{"compound": "low-density amorphous InGaZnO4 (4.75 g/cm³)", "system": "Zn atom (neighbours O at 1.92, 2.00 and 2.08 Å; H at 1.67 Å; nearest metal Ga at 2.95 Å; 1.67 Å from the defect) at interstitial H (charge -1; as H on metal; nearest metals Zn at 1.7 Å, In at 2.1 Å, Zn at 2.9 Å, In at 2.9 Å and Ga at 3.3 Å)", "method": "HSE06 ΔSCF on r2SCAN geometries", "remark": "not checked against measurements; a learned potential made the glass; usually not the lowest form at this charge; without the cell's charged background, about 0.2 eV higher per unit of positive charge", "Zn 2p core-level binding energy shift relative to the Zn average in the defect-free film [eV]": -0.22}
{"compound": "amorphous indium gallium zinc oxide with an atomic ratio of In:Ga:Zn = 3:1:2", "system": "Zn atom (neighbours O at 1.91, 1.92, 1.96 and 2.02 Å; nearest metal In at 3.08 Å), defect-free, melt-quenched sample 5", "method": "r2SCAN ΔSCF", "remark": "not checked against measurements; a learned potential made the glass", "Zn 2p core-level binding energy shift relative to the Zn average in the defect-free film [eV]": -0.27}
{"compound": "amorphous indium gallium zinc oxide with an atomic ratio of In:Ga:Zn = 1:2:1", "system": "Zn atom (neighbours O at 1.87, 1.92, 2.08 and 2.44 Å; nearest metal Ga at 3.10 Å; 2.49 Å from the defect) at an O vacancy (charge +2; the missing O was bonded to 1 In, 2 Ga and 1 Zn; nearest metals Ga at 2.4 Å, Zn at 2.5 Å, In at 2.5 Å, Ga at 2.8 Å and Ga at 3.6 Å)", "method": "LAK ΔSCF on r2SCAN geometries", "remark": "not checked against measurements; a learned potential made the glass; without the cell's charged background, about 0.2 eV higher per unit of positive charge", "Zn 2p core-level binding energy shift relative to the Zn average in the defect-free film [eV]": 0.70}
{"compound": "amorphous indium gallium zinc oxide with an atomic ratio of In:Ga:Zn = 1:3:2", "system": "Zn atom (neighbours O at 1.96, 1.97 and 1.98 Å; H at 1.69 Å; nearest metal Ga at 3.27 Å; 1.69 Å from the defect) at interstitial H (charge -1; as H on metal; nearest metals Zn at 1.7 Å, Zn at 2.1 Å, Ga at 2.5 Å, In at 3.2 Å and Zn at 3.4 Å)", "method": "r2SCAN ΔSCF", "remark": "not checked against measurements; a learned potential made the glass; usually not the lowest form at this charge; without the cell's charged background, about 0.2 eV higher per unit of positive charge", "Zn 2p core-level binding energy shift relative to the Zn average in the defect-free film [eV]": -0.42}
{"compound": "amorphous indium gallium zinc oxide with an atomic ratio of In:Ga:Zn = 2:2:1", "system": "Zn atom (neighbours O at 1.94, 2.01, 2.06 and 2.13 Å; H at 1.91 Å; nearest metal Zn at 2.99 Å; 1.91 Å from the defect) at interstitial H (charge -1; as H on metal; nearest metals Zn at 1.9 Å, In at 1.9 Å, In at 2.1 Å, In at 3.2 Å and In at 3.3 Å)", "method": "r2SCAN ΔSCF", "remark": "not checked against measurements; a learned potential made the glass; usually not the lowest form at this charge; without the cell's charged background, about 0.2 eV higher per unit of positive charge", "Zn 2p core-level binding energy shift relative to the Zn average in the defect-free film [eV]": -0.35}